Calculated properties

amorphous ternary oxide containing indium and zinc in a mole ratio of 1 to 3, Zn atom (bonded to 4 O; 2.77 Å from the defect) at an O vacancy holding two H (charge 0; as two H on metals; the missing O was bonded to 2 In and 2 Zn; nearest metals Zn at 1.9 Å, Zn at 2.3 Å, In at 2.4 Å, In at 2.6 Å and Zn at 2.7 Å); LAK on r2SCAN geometries (remark: such values missed their lab check; a learned potential made the glass; includes a lasting rearrangement of the glass); quadrupole coupling C_Q of ⁶⁷Zn 20.9 MHz
amorphous In-Ga-Zn oxide (In:Ga:Zn = 1:1:2), Zn atom (with a share of the trapped electrons; neighbours O at 1.94 and 2.01 Å; nearest metal Zn at 2.50 Å; 3.21 Å from the defect) at an O vacancy holding one H (charge -1; as H on metal; the missing O was bonded to 1 Ga and 2 Zn; nearest metals Ga at 1.8 Å, Zn at 2.0 Å, Zn at 2.6 Å, Zn at 3.2 Å and Zn at 3.7 Å); LAK on r2SCAN geometries (remark: such values missed their lab check; a learned potential made the glass; it may ionize in a larger cell; metals trap two of the electrons, and in HSE06 such forms are almost never as stable as charge +1; includes a lasting rearrangement of the glass); quadrupole coupling C_Q of ⁶⁷Zn 38.1 MHz; field-gradient asymmetry η 0.51
InGaZnO4 (amorphous), Zn atom (neighbours O at 1.94, 1.94, 1.95 and 1.98 Å; nearest metal Zn at 3.03 Å; 2.07 Å from the defect) at an O vacancy (charge +2; the missing O was bonded to 1 In, 1 Ga and 1 Zn; nearest metals In at 1.7 Å, Zn at 2.1 Å, Zn at 3.0 Å, Ga at 3.1 Å and Ga at 3.4 Å); HSE06 on r2SCAN geometries (remark: such values missed their lab check; a learned potential made the glass; includes a lasting rearrangement of the glass); quadrupole coupling C_Q of ⁶⁷Zn -11.6 MHz; field-gradient asymmetry η 0.62
amorphous In-Ga-Zn-O (In:Ga:Zn = 5:1:3), Zn atom (bonded to 4 O; to 5 O without the defect; 3.17 Å from the defect) at an O vacancy holding two H (charge 0; as two H on metals; the missing O was bonded to 3 In and 1 Zn; nearest metals In at 2.0 Å, In at 2.5 Å, Zn at 2.5 Å, In at 2.7 Å and In at 2.8 Å); r2SCAN (remark: such values missed their lab check; a learned potential made the glass; includes a lasting rearrangement of the glass); quadrupole coupling C_Q of ⁶⁷Zn 26.0 MHz; field-gradient asymmetry η 0.29
amorphous In-Ga-Zn-O (In:Ga:Zn = 2:2:1), Zn atom (bonded to 5 O at 1.99 to 2.44 Å), defect-free, quenched sample 6; r2SCAN with semicore states (remark: such values missed their lab check; a learned potential made the glass); quadrupole coupling C_Q of ⁶⁷Zn -17.0 MHz
amorphous ternary oxide containing gallium and zinc in a mole ratio of 5 to 1, Zn atom (bonded to 3 O and 1 H; to 4 O without the defect; 1.84 Å from the defect) at an O vacancy holding one H (charge +1; as H on metal; the missing O was bonded to 2 Ga and 2 Zn; nearest metals Ga at 1.9 Å, Zn at 2.0 Å, Zn at 2.3 Å, Ga at 2.4 Å and Ga at 3.2 Å); LAK on r2SCAN geometries (remark: such values missed their lab check; a learned potential made the glass); quadrupole coupling C_Q of ⁶⁷Zn 38.7 MHz
amorphous In-Ga-Zn oxide (In:Ga:Zn = 4:2:3), Zn atom (bonded to 4 O; 2.65 Å from the defect) at interstitial H (charge -1; as a hydroxyl; nearest metals Zn at 2.7 Å, Ga at 2.7 Å, Zn at 2.7 Å, In at 2.8 Å and In at 3.0 Å); r2SCAN (remark: such values missed their lab check; a learned potential made the glass; metals trap two of the electrons, and in HSE06 such forms are almost never as stable as charge +1; includes a lasting rearrangement of the glass); quadrupole coupling C_Q of ⁶⁷Zn 20.5 MHz; field-gradient asymmetry η 0.33
amorphous In-Zn oxide (In:Zn = 1:1), Zn atom (bonded to 4 O; 2.62 Å from the defect) (the higher in coupling of 2 such) at interstitial H (charge +1; as a hydroxyl; nearest metals Zn at 2.5 Å, Zn at 2.6 Å, Zn at 2.6 Å, Zn at 2.7 Å and Zn at 2.7 Å); LAK on r2SCAN geometries (remark: such values missed their lab check; a learned potential made the glass; the structure isn't a minimum in HSE06; includes a lasting rearrangement of the glass); quadrupole coupling C_Q of ⁶⁷Zn 24.0 MHz
amorphous ternary oxide containing gallium and zinc in a mole ratio of 1 to 5, Zn atom (bonded to 4 O; 3.68 Å from the defect) at interstitial H (charge -1; as H on metal; nearest metals Zn at 1.6 Å, Zn at 2.7 Å, Zn at 2.8 Å, Zn at 3.0 Å and Zn at 3.2 Å); HSE06 on r2SCAN geometries (remark: such values missed their lab check; a learned potential made the glass; usually not the lowest form at this charge; includes a lasting rearrangement of the glass); quadrupole coupling C_Q of ⁶⁷Zn 21.6 MHz
amorphous In-Ga-Zn oxide (In:Ga:Zn = 3:1:2), Zn atom (bonded to 4 O; 3.83 Å from the defect) at an O vacancy holding two H (charge 0; as two H on metals; the missing O was bonded to 1 In, 1 Ga and 2 Zn; nearest metals Zn at 1.9 Å, Ga at 1.9 Å, Zn at 2.2 Å, In at 2.8 Å and Ga at 3.4 Å); r2SCAN (remark: such values missed their lab check; a learned potential made the glass); quadrupole coupling C_Q of ⁶⁷Zn 25.9 MHz; field-gradient asymmetry η 0.75
amorphous In-Ga-Zn oxide (In:Ga:Zn = 4:1:1), Zn atom (bonded to 5 O at 1.97 to 2.28 Å), defect-free, quenched sample 3; r2SCAN (remark: such values missed their lab check; a learned potential made the glass); quadrupole coupling C_Q of ⁶⁷Zn 32.1 MHz; field-gradient asymmetry η 0.37
amorphous In-Ga-Zn-O (In:Ga:Zn = 5:1:6), Zn atom (bonded to 4 O; 3.18 Å from the defect) at an O vacancy holding two H (charge +2; as one H on metal and a hydroxyl; the missing O was bonded to 3 In; nearest metals In at 2.0 Å, In at 2.3 Å, In at 2.6 Å, In at 2.9 Å and In at 3.3 Å); LAK on r2SCAN geometries (remark: such values missed their lab check; a learned potential made the glass); quadrupole coupling C_Q of ⁶⁷Zn -10.2 MHz
amorphous In-Ga-Zn-O (In:Ga:Zn = 1:3:2), Zn atom (neighbours O at 1.96, 2.00 and 2.00 Å; H at 1.69 and 2.07 Å; nearest metal Ga at 2.94 Å; 1.69 Å from the defect) at an O vacancy holding two H (charge 0; as two H on metals; the missing O was bonded to 1 In, 1 Ga and 2 Zn; nearest metals Zn at 1.7 Å, Ga at 1.9 Å, Zn at 2.3 Å, In at 2.4 Å and Zn at 3.5 Å); r2SCAN (remark: such values missed their lab check; a learned potential made the glass); quadrupole coupling C_Q of ⁶⁷Zn -9.5 MHz; field-gradient asymmetry η 0.67
amorphous Ga-Zn oxide (Ga:Zn = 1:1), Zn atom (bonded to 4 O; 2.58 Å from the defect) at interstitial H (charge +1; as a hydroxyl; nearest metals Ga at 2.4 Å, Ga at 2.5 Å, Ga at 2.5 Å, Zn at 2.6 Å and Zn at 2.7 Å); LAK on r2SCAN geometries (remark: such values missed their lab check; a learned potential made the glass); quadrupole coupling C_Q of ⁶⁷Zn 17.5 MHz
amorphous In-Ga-Zn-O (In:Ga:Zn = 3:1:1), Zn atom (bonded to 4 O; 2.98 Å from the defect) at an O vacancy holding one H (charge -1; as H on metal; the missing O was bonded to 2 In and 1 Zn; nearest metals In at 1.6 Å, In at 2.1 Å, In at 2.2 Å, Zn at 2.6 Å and Zn at 3.1 Å); r2SCAN (remark: such values missed their lab check; a learned potential made the glass; it may ionize in a larger cell; metals trap two of the electrons, and in HSE06 such forms are almost never as stable as charge +1); quadrupole coupling C_Q of ⁶⁷Zn 20.8 MHz; field-gradient asymmetry η 0.89
amorphous In-Ga-Zn oxide (In:Ga:Zn = 2:1:1), Zn atom (bonded to 4 O; 2.85 Å from the defect) at interstitial H (charge +1; as a hydroxyl; nearest metals Zn at 2.2 Å, Ga at 2.4 Å, Zn at 2.4 Å, In at 2.6 Å and In at 2.8 Å); r2SCAN (remark: such values missed their lab check; a learned potential made the glass); quadrupole coupling C_Q of ⁶⁷Zn -22.3 MHz; field-gradient asymmetry η 0.82
amorphous ternary oxide containing gallium and zinc in a mole ratio of 2 to 1, Zn atom (bonded to 4 O; 3.93 Å from the defect) at an O vacancy holding one H (charge +1; as H on metal; the missing O was bonded to 3 Ga; nearest metals Ga at 1.8 Å, Ga at 2.0 Å, Ga at 2.3 Å, Zn at 3.2 Å and Ga at 3.3 Å); LAK on r2SCAN geometries (remark: such values missed their lab check; a learned potential made the glass); quadrupole coupling C_Q of ⁶⁷Zn 39.3 MHz
amorphous In-Ga-Zn oxide (In:Ga:Zn = 1:3:6), Zn atom (bonded to 3 O and 1 H; to 4 O without the defect; 1.95 Å from the defect) at an O vacancy holding one H (charge -1; as H on metal; the missing O was bonded to 1 Ga and 3 Zn; nearest metals Ga at 1.8 Å, Zn at 1.9 Å, Zn at 2.2 Å, Zn at 2.6 Å and Zn at 3.3 Å); LAK on r2SCAN geometries (remark: such values missed their lab check; a learned potential made the glass; metals trap two of the electrons, and in HSE06 such forms are almost never as stable as charge +1); quadrupole coupling C_Q of ⁶⁷Zn 31.8 MHz
amorphous In-Ga-Zn-O (In:Ga:Zn = 1:1:4), Zn atom (neighbours O at 1.95, 1.96 and 1.99 Å; H at 1.67 Å; nearest metal Zn at 2.79 Å; 1.67 Å from the defect) at interstitial H (charge -1; as H on metal; nearest metals Zn at 1.7 Å, Zn at 1.8 Å, Zn at 2.2 Å, Zn at 2.7 Å and Zn at 2.9 Å); LAK on r2SCAN geometries (remark: such values missed their lab check; a learned potential made the glass; usually not the lowest form at this charge); quadrupole coupling C_Q of ⁶⁷Zn 16.9 MHz; field-gradient asymmetry η 0.52
amorphous In-Ga-Zn-O (In:Ga:Zn = 2:1:3), Zn atom (bonded to 4 O at 1.96 to 1.98 Å), defect-free, quenched sample 1; LAK on r2SCAN geometries (remark: such values missed their lab check; a learned potential made the glass); quadrupole coupling C_Q of ⁶⁷Zn 33.9 MHz
amorphous ternary oxide containing indium and zinc in a mole ratio of 1 to 5, Zn atom (bonded to 4 O at 1.96 to 2.10 Å), defect-free, quenched sample 1; LAK on r2SCAN geometries (remark: such values missed their lab check; a learned potential made the glass); quadrupole coupling C_Q of ⁶⁷Zn 20.9 MHz